Computed values

alpha-molybdenum diboride was studied in r2SCAN, where its density of states within about 0.2 eV of the Fermi level equals 0.475 states/eV per atom and its mean Fermi velocity equals 6.708 10⁵ m/s.